Formula & Symmetry & Case & Method & Remark & Result \\
\hline
the reaction CH3CHCH2* → CH3CHCH* + H* on Co/Si-terminated CoSi2(110) & - & - & r2SCAN+rVV10//rev-vdW-DF2 & not checked against measurements & reaction energy for separately adsorbed reactants and products 0.05 eV \\
a-In–Ga–Zn–O with cation ratio In:Ga:Zn = 1:4:1 & - & Ga atom (bonded to 5 O; 3.36 Å from the defect) at interstitial H (charge -1; as H on metal; nearest metals Ga at 1.5 Å, Zn at 1.7 Å, Ga at 2.9 Å, Ga at 3.3 Å and Ga at 3.4 Å) & HSE06 on r2SCAN geometries & such values missed their lab check; a learned potential made the glass; usually not the lowest form at this charge & C_Q(⁷¹Ga) 12.2 MHz \\
SiOCH, modeled as methylated amorphous SiO₂ with 2.8 Si-CH₃ and 1.4 OH per nm² & - & reaction O-H* + PH2(tBu) → O-PH(tBu)* + H2 (PH2(tBu) = (tert-butyl)phosphine), in-plane cell area 1.45 nm², pressure of the gas 10 Pa & transition-state theory on r2SCAN+rVV10 & this method missed its lab check on sticking probabilities; one patch of a glass that a learned potential made; the slab may have a lower form; with estimated vibrations & lg(r_net / s⁻¹) per site, competing pathways excluded, T = 150 °C -28.0; lg(r_net / s⁻¹) per site, competing pathways excluded, T = 250 °C -23.0; lg(r_net / s⁻¹) per site, competing pathways excluded, T = 350 °C -19.5; lg(r_net / s⁻¹) per site, competing pathways excluded, T = 450 °C -16.9 \\
loss of one I atom from adsorbed SiH₂I₂ to the Co/Si-terminated CoSi(100) surface, leaving SiH₂I* and I* & - & - & rev-vdW-DF2 & this method missed its lab check; an adsorbate has partly split; it probably has a faster way to split & activation energy (E_a) relative to the adsorbed reactant state 0.10 eV \\
aqueous oxidation of the Si-Si bond of SiH3-SiH3 (a cluster model of silicon) by H2O2 with F⁻ & - & nonconcerted oxidation, 3 additional explicit H₂O, 1 M preformed etchant complex & r2SCAN-D4/SMD//B3LYP-D4 & this method missed its lab check & effective activation Gibbs energy at 25 °C (maximum rise above the lowest preceding minimum, reactants included) 61.5 kJ mol⁻¹; log10 of the Eyring rate constant per bond (s⁻¹) at 25 °C and 1 M preassociated etchant 2.0 \\
the aqueous conversion of [Zr(NH2O)(OH)3(H2O)2] (distorted pentagonal bipyramidal, singlet, ligand bound by 1 O on N and 1 amine N) to [Zr(NH2O)(OH)3(H2O)] (trigonal prismatic, singlet, ligand bound by 1 O on N and 1 amine N) & - & balanced by liquid water; ligand, in any protonation state: hydroxylamine & ωB97M-V/SMD//B3LYP-D4 with no outer waters & not checked against measurements & standard ΔG at 25 °C -3.5 kJ mol⁻¹ \\
WC & P-6m2 & Co migration by the vacancy mechanism, on W's site, paired with a vacancy of W, rich limits set by the pure elements or spontaneous vacancies, ignoring other compounds & optB86b-vdW on r2SCAN geometries & the same calculation in r2SCAN missed its lab check; diffusion in real samples may be far faster & activation energy of diffusion with equilibrium vacancies, W-rich 9.69 eV; activation energy of diffusion with equilibrium vacancies, C-rich 9.20 eV \\
first intermediate in the aqueous cleavage of the Si-O bond of Si(OH)2-O in the ring Si(OH)2O(Si(OH)2O)2 (a cluster model of strained SiO2) by acid hydrolysis with H3O⁺ & - & 3 further explicit waters, etchant at 1 mol/L, associative path; at this point: adduct & ωB97M-V/SMD//B3LYP-D4 & - & Si-O WBO (bond to leaving group) 0.67; IAO net charge q(Si) of the central atom 1.90 e; leaving O atom charge (IAO) -1.02 e \\
the gas-phase dissociation NHSiMe3 → (CH3)3SiN + H & - & parent molecule: trimethylsilylaminyl radical & ωB97M-V//ωB97X-D3(BJ) & not checked against measurements & 0 K bond dissociation energy 4.07 eV \\
4H-SiC & P63mc & interstitial Ni, net spin 2 μB at charge +2 and 1 μB at charge +1, in a metastable form at charge +1 & DD-r2SCAN & such values missed their lab check & E_em^vert (e⁻ capture, initial q = +2) 2.23 eV; vertical optical transition energy for electron ionization at q = +1 3.34 eV; vertical emission energy for radiative capture of a hole by the defect in charge state +1 0.16 eV; vertical valence-band-to-defect transition energy, initial charge +2 1.27 eV \\
Me2AlCl adsorbed on the Si(100)-(2×1) surface with each dimer atom capped by one F & - & adsorbed without dissociation, 0.85/nm² & RPBE-D3//r2SCAN+rVV10 & not checked against measurements; counts from the monomer, though the vapour can be largely dimers; at best metastable, as a reacted form is lower in r2SCAN+rVV10 & adsorption energy, negative when adsorption is favourable -0.54 eV \\
Mo_i in amorphous TaN & - & relaxed from the largest voids, site-averaged & PBEsol on r2SCAN geometries & the same calculation in r2SCAN missed its lab check; a learned potential made the glass; the glass settled further at some sites; single hops understate the barrier to diffusion & lowest barrier for a single hop 1.92 eV; solution energy at the easiest hop's saddle against bulk Mo 2.43 eV \\
isolated neutral Sc–Zn diatomic system & - & different orbitals for different spins, lowest state found & scalar-relativistic r2SCAN & - & twice the total spin projection (2S_z) at 0.5 Å 1; twice the total spin projection (2S_z) at 0.6 Å 3; twice the total spin projection (2S_z) at 0.7 Å 3; twice the total spin projection (2S_z) at 0.8 Å 3; twice the total spin projection (2S_z) at 0.9 Å 3; twice the total spin projection (2S_z) at 1 Å 3 \\
dissociation of CF₂ into CF and F in the gas phase & - & - & ωB97M-V//ωB97X-D3(BJ) & not checked against measurements & 0 K bond dissociation energy 5.37 eV \\
2H-WSe₂ & P6₃/mmc & Mn at an interstitial site, μ_i = μ_i(pure element) for every species & rev-vdW-DF2 with HSE06 band edges & a lower state may be missing; not checked against measurements & formation energy with the Fermi level at midgap 2.47 eV; q minimizing the formation energy E_f(q) at E_F = E_g/2 above the VBM 1 e \\
P21/c monoclinic phase of Hf₀.₅Zr₀.₅O₂ with Sn dopants occupying 6.25% of cation sites & - & 0 GPa, Hf₁₅Zr₁₅Sn₂O₆₄ quasirandom supercell, single configuration & DFT-LDA & not checked against measurements & mean electronic dielectric constant 5.13 \\
monoclinic HfO₂ & - & Be replacing Hf & DD-RSH-CAM & - & E(2+/+) - E_VBM 1.67 eV; E_CBM - E(2+/+) 5.11 eV \\
a-In–Ga–Zn–O with cation ratio In:Ga:Zn = 1:3:2 & - & O atom (bonded to 3 Ga; 3.89 Å from the defect) at interstitial H (charge -1; as H on metal; nearest metals Zn at 1.7 Å, Zn at 1.7 Å, Ga at 2.8 Å, Ga at 3.0 Å and Ga at 3.4 Å) & LAK on r2SCAN geometries & such values missed their lab check; a learned potential made the glass; usually not the lowest form at this charge & electric quadrupole coupling constant C_Q of the O-17 nucleus 5.24 MHz \\
surface dissociation step C₂H₆(ad) → 2 CH₃(ad) on molybdenum(111) & - & - & harmonic transition-state theory on optB88-vdW//rev-vdW-DF2 & the same calculation in rev-vdW-DF2 missed its lab check on barriers & decadic logarithm of the forward rate coefficient in s⁻¹ at 200 °C -5.4; decadic logarithm of the forward rate coefficient in s⁻¹ at 300 °C -2.2; decadic logarithm of the forward rate coefficient in s⁻¹ at 400 °C 0.0; log10 of the backward rate constant in site⁻¹ s⁻¹ at 300 °C and unit coverages -5.4; log₁₀ of the surface reaction probability per collision from the gas phase at 300 °C -13.9 \\
a-In–Ga–Zn–O with cation ratio In:Ga:Zn = 2:2:1 & - & O atom (neighbours Ga at 1.81 Å (which has 4 O), Zn at 1.91 Å (4 O), In at 2.11 Å (6 O)), melt-quench model no. 3, without defects, 1 eV smearing, energy calibration from the experimental ZnO peak position & LAK with a full core hole on r2SCAN geometries & such values missed their lab check; a learned potential made the glass & oxygen K-edge XAS onset (0.25 Mb cross-section threshold) 532.12 eV; O K-edge XAS intensity-weighted average energy (IWAE, 528–548 eV) 538.71 eV; O K-edge XANES peak energy (peak 1 of 3) 533.7 eV; O K-edge XAS peak position (peak 2 of 3) 538.3 eV; O K-edge absorption peak energy (3rd of 3 peaks) 541.1 eV \\
sinoite (Si₂N₂O) & - & N-on-O antisite, charge +1, spin 1, about Cs symmetry, nucleus: N with 3 Si at 1.69 to 1.74 Å, 2.79 Å from the atom with the most spin, mean of 2 alike & r2SCAN on HSE06 geometries & HSE06, which gave the structure, may spread the hole too far; in a test radical the isotropic part was over 25% off the all-electron value & a_iso(¹⁴N) 1.21 MHz; b(¹⁴N) in A∥ = a + 2b 1.83 MHz \\
bare W(110) slab & - & MoCl5 adsorbed on a full inhibitor layer of diethyl sulfide (bound by Et2S → C2H5S* + C2H5*; 2.7 per nm²), less one molecule per cell,, in-plane cell area 1.48 nm², pressure of the gas 10 Pa & transition-state theory on rev-vdW-DF2//r2SCAN+rVV10 & not checked against measurements; the inhibitors move aside, over an unknown barrier; with estimated vibrations & base-10 logarithm of the equilibrium fractional coverage of the intact adsorbate at 400 °C, without reactions 0.0 \\
F-transfer step from adsorbed CFO to the Rh(111) surface, CFO* → CO* + F* & - & - & harmonic transition-state theory on RPBE//rev-vdW-DF2 & the saddle is mainly another motion than the bond's breaking & decadic logarithm of the forward rate coefficient in s⁻¹ at 200 °C 11.9; decadic logarithm of the forward rate coefficient in s⁻¹ at 300 °C 12.1; decadic logarithm of the forward rate coefficient in s⁻¹ at 400 °C 12.3; log10 of the backward rate constant in site⁻¹ s⁻¹ at 300 °C and unit coverages 4.9 \\
ScRuSi & Pnma & - & RPBE & not checked against measurements & G/A (ballistic) across (001) 0.525 ×10¹⁵ S/m²; G/A (ballistic) across (100) 0.384 ×10¹⁵ S/m²; G/A (ballistic) across (010) 0.671 ×10¹⁵ S/m²; G/A (ballistic) across (110) 0.604 ×10¹⁵ S/m²; G/A (ballistic) across (101) 0.472 ×10¹⁵ S/m²; G/A (ballistic) across (011) 0.650 ×10¹⁵ S/m² \\